compound & space group & theory & V/N [Å3/atom] \\
\hline
MgBeSnPbAs4 & C2 & PET-MAD-S 1.6+D3(BJ) (machine-learned potential) & 25.1 \\